First-principles data

Co3Nb2O8 (space group No. 2) was studied in hybrid DFT (HSE06), where its ΔHf equals -2.23 eV per atom.
Within BEEF-vdW, Hf3VC2N2 (space group No. 99) (remark: doubtful: the cell isn't fully relaxed) is found to have a cell volume per atom of 11.5 A^3/atom.
Pd2Ag2Al (space group I4/mmm) (+3% shear strain between [100] and [001]) was studied in DFT (r2SCAN) (remark: without LO-TO splitting), where its highest Γ-point phonon frequency equals 334 cm⁻¹.
Ta4ZrNbW2Co4 (space group No. 38) (+1.5% biaxial strain parallel to (001)) was studied in r2SCAN+SOC, where its density of states N(E) averaged over approximately EF ± 0.4 eV equals 0.864 states/eV per atom, its energy relative to the unstrained structure equals 6.166 meV atom⁻¹ and its average of the two in-plane principal stresses (tension taken as positive) equals 4.145 GPa.